MgZnO2 (Pmc21) with Nb replacing 12.5% of the Mg atoms, i.e. 2.6×10²¹ Nb atoms per cm³ (ordered alloy, periodic array of neutral dopants, at the undoped r2SCAN lattice, site symmetry m) was studied in DFT (r2SCAN) (remark: not checked against measurements), where its mean nearest-neighbour distance of niobium equals 2.058 Å, its shortest Nb nearest-neighbor distance equals 2.022 Å, its longest Nb nearest-neighbor bond length equals 2.159 Å, its off-centre displacement of niobium equals 0.33 Å, its magnetic moment per dopant atom equals 2.06 μB and its mean nearest-neighbour distance at the substitution site in the pristine host equals 1.964 Å. Nb-substituted cubic SrTiO3 (Pm-3m) ([Nb] = 2.1×10²¹ cm⁻³, 12.5% of Ti sites) (periodic array of neutral dopants, at the undoped r2SCAN lattice, site symmetry m-3m) was studied in DFT (r2SCAN) (remark: not checked against measurements; forms that distort the whole host were lower), where its mean nearest-neighbour distance of niobium equals 1.962 Å, its off-centre displacement of niobium equals 0.00 Å and its mean nearest-neighbour distance at the substitution site in the pristine host equals 1.953 Å.